HfTi3O8 in C222, -2% biaxial strain in the (001) plane by PET-OMat-S (machine-learned potential) -> strain-induced change in total energy 6.323 meV/atom, avg. in-plane stress (+ = tension) -4.127 GPa
AlGaHfMoO8 in Cm, #8, +1.2% (010) biaxial strain by PET-MAD-S 1.6 (machine-learned potential) -> strain-induced change in total energy 3.277 meV/atom, avg. in-plane stress (+ = tension) 3.522 GPa
ordered Hf0.75Ti0.25Si2 in C222, #21, ε_biax = +3% in the (001) plane, all other strains zero by PET-MAD-S 1.6 (machine-learned potential) -> strain-induced change in total energy 26.41 meV/atom, avg. in-plane stress (+ = tension) 8.396 GPa
YScAlN3 in P3m1, -0.8% biaxial strain in the (10-10) plane by PBEsol -> strain-induced change in total energy 1.979 meV/atom, avg. in-plane stress (+ = tension) -3.355 GPa
rock salt lanthanum nitride in Fm-3m, #225, [110], [001] shear strain component = +1.5% by r²SCAN -> strain-induced change in total energy 0.983 meV/atom, shear stress component 1.126 GPa
hafnium molybdenum nitride (HfMo2N3) in C2/m, #12, uniaxially strained by +1.6% along [010] by PET-OMat-S (machine-learned potential) -> strain-induced change in total energy 2.795 meV/atom, uniaxial stress σ (positive in tension) 5.253 GPa
strontium lead zirconium oxide (SrPbZr2O6) in Pmm2, #25, uniaxially strained by -3.6% along [010] by PBE -> strain-induced change in total energy 10.82 meV/atom, uniaxial stress σ (positive in tension) -5.873 GPa
Ge2SbAsTe5 in P3m1, -0.5% biaxial strain in the (0001) plane by rev-vdW-DF2 -> strain-induced change in total energy 0.384 meV/atom, avg. in-plane stress (+ = tension) -0.418 GPa
ordered In0.5Ga0.5N in Cm, #8, ε = +1.6% along [100], all other strain components zero by PBE -> strain-induced change in total energy 2.509 meV/atom, uniaxial stress σ (positive in tension) 3.772 GPa
titanium niobium vanadium oxide (Ti2NbVO8) in Pmmm, #47, -1.5% (001) biaxial strain by PET-OMat-S (machine-learned potential) -> strain-induced change in total energy 8.687 meV/atom, avg. in-plane stress (+ = tension) -8.599 GPa
scandium aluminate in Cm, #8, +1% (100) biaxial strain by PBE -> strain-induced change in total energy 1.355 meV/atom, avg. in-plane stress (+ = tension) 2.068 GPa
LiMnSeTe in Cm, +3% uniaxial strain along [100] by PET-OMat-S (machine-learned potential) -> strain-induced change in total energy 1.332 meV/atom, uniaxial stress σ (positive in tension) 0.648 GPa